DFT results

a-InGaZnO (In:Ga:Zn = 4:2:3), In atom (bonded to 6 O at 2.11 to 2.26 Å), quenched, defect-free, sample ID 2 by LAK on r2SCAN geometries (remark: such values missed their lab check, which had only other elements; a learned potential made the glass) => ¹¹⁵In quadrupole coupling C_Q (eQV_zz/h) -159 MHz
InGaZnO4 (amorphous, quench rate = 3 K/ps), In atom (bonded to 6 O; 2.81 Å from the defect) at an O vacancy holding two H (charge +2; as one H on metal and a hydroxyl; the missing O was bonded to 3 In and 1 Zn; nearest metals In at 2.1 Å, In at 2.1 Å, In at 2.6 Å, Zn at 2.7 Å and Ga at 3.2 Å) by r2SCAN (remark: such values missed their lab check, which had only other elements; a learned potential made the glass) => ¹¹⁵In quadrupole coupling C_Q (eQV_zz/h) 168 MHz, asymmetry parameter of the nuclear quadrupole interaction 0.70
a-InGaZnO (In:Ga:Zn = 10:1:1), In atom (bonded to 5 O at 2.07 to 2.36 Å), quenched, defect-free, sample ID 3 by HSE06 on r2SCAN geometries (remark: such values missed their lab check, which had only other elements; a learned potential made the glass) => ¹¹⁵In quadrupole coupling C_Q (eQV_zz/h) -137 MHz
a-InGaO (In:Ga = 1:1), In atom (bonded to 6 O; to 5 O without the defect; 2.72 Å from the defect) at interstitial H (charge +1; as a hydroxyl; nearest metals In at 2.7 Å, In at 2.7 Å, In at 2.7 Å, Ga at 3.0 Å and In at 3.3 Å) by HSE06 on r2SCAN geometries (remark: such values missed their lab check, which had only other elements; a learned potential made the glass; the sign means little, as η is near 1) => ¹¹⁵In quadrupole coupling C_Q (eQV_zz/h) 181 MHz
In2O3 in the amorphous state, In atom (bonded to 5 O; 2.84 Å from the defect) at interstitial H (charge +1; as a hydroxyl; nearest metals In at 2.7 Å, In at 2.7 Å, In at 2.7 Å, In at 2.8 Å and In at 2.9 Å) by LAK on r2SCAN geometries (remark: such values missed their lab check, which had only other elements; a learned potential made the glass) => ¹¹⁵In quadrupole coupling C_Q (eQV_zz/h) -362 MHz
a-InGaZnO (In:Ga:Zn = 4:1:1), In atom (bonded to 5 O; 2.72 Å from the defect) at interstitial H (charge +1; as a hydroxyl; nearest metals Ga at 2.4 Å, In at 2.7 Å, In at 2.7 Å, Ga at 2.9 Å and Ga at 3.1 Å) by LAK on r2SCAN geometries (remark: such values missed their lab check, which had only other elements; a learned potential made the glass) => ¹¹⁵In quadrupole coupling C_Q (eQV_zz/h) -130 MHz
a-InGaO (In:Ga = 3:1), In atom (bonded to 6 O; 3.46 Å from the defect) at interstitial H (charge -1; as a hydroxyl; nearest metals Ga at 2.4 Å, Ga at 2.5 Å, In at 2.7 Å, Ga at 2.8 Å and In at 3.0 Å) by LAK on r2SCAN geometries (remark: such values missed their lab check, which had only other elements; a learned potential made the glass; it may ionize in a larger cell; metals trap two of the electrons, and in HSE06 such forms are almost never as stable as charge +1; includes a lasting rearrangement of the glass) => ¹¹⁵In quadrupole coupling C_Q (eQV_zz/h) 117 MHz
amorphous In-Ga-Zn oxide (In:Ga:Zn = 3:1:2), In atom (bonded to 6 O; 3.06 Å from the defect) at interstitial H (charge +1; as a hydroxyl; nearest metals In at 2.6 Å, In at 2.6 Å, In at 2.7 Å, Ga at 2.8 Å and Ga at 2.9 Å) by HSE06 on r2SCAN geometries (remark: such values missed their lab check, which had only other elements; a learned potential made the glass) => ¹¹⁵In quadrupole coupling C_Q (eQV_zz/h) -70 MHz
a-InGaZnO (In:Ga:Zn = 5:1:3), In atom (bonded to 6 O; 3.02 Å from the defect) at interstitial H (charge -1; as a hydroxyl; nearest metals Zn at 2.3 Å, Zn at 2.6 Å, Zn at 2.6 Å, In at 2.7 Å and Ga at 3.0 Å) by HSE06 on r2SCAN geometries (remark: such values missed their lab check, which had only other elements; a learned potential made the glass; it may ionize in a larger cell; metals trap two of the electrons, and in HSE06 such forms are almost never as stable as charge +1) => ¹¹⁵In quadrupole coupling C_Q (eQV_zz/h) -86 MHz
a-InZnO (In:Zn = 1:3), In atom (bonded to 5 O at 2.11 to 2.27 Å), quenched, defect-free, sample ID 4 by r2SCAN with semicore states (remark: such values missed their lab check, which had only other elements; a learned potential made the glass) => ¹¹⁵In quadrupole coupling C_Q (eQV_zz/h) 273 MHz
a-InGaZnO (In:Ga:Zn = 1:1:2), In atom (with a share of the trapped electrons; neighbours O at 2.19, 2.19, 2.19 and 2.37 Å; nearest metal In at 2.86 Å; 2.92 Å from the defect) at an O vacancy holding one H (charge -1; as H on metal; the missing O was bonded to 1 In and 2 Zn; nearest metals Zn at 1.9 Å, Zn at 2.3 Å, Zn at 2.9 Å, In at 2.9 Å and Zn at 3.3 Å) by HSE06 on r2SCAN geometries (remark: such values missed their lab check, which had only other elements; a learned potential made the glass; it may ionize in a larger cell; metals trap two of the electrons, and in HSE06 such forms are almost never as stable as charge +1; includes a lasting rearrangement of the glass) => ¹¹⁵In quadrupole coupling C_Q (eQV_zz/h) 337 MHz, asymmetry parameter of the nuclear quadrupole interaction 0.38
a-InGaZnO (In:Ga:Zn = 5:1:6), In atom (bonded to 4 O; 3.89 Å from the defect) at an O vacancy (charge +2; the missing O was bonded to 2 In and 1 Ga; nearest metals In at 2.2 Å, Ga at 2.5 Å, Zn at 3.2 Å, Zn at 3.3 Å and In at 3.3 Å) by HSE06 on r2SCAN geometries (remark: such values missed their lab check, which had only other elements; a learned potential made the glass; includes a lasting rearrangement of the glass; the sign means little, as η is near 1) => ¹¹⁵In quadrupole coupling C_Q (eQV_zz/h) -195 MHz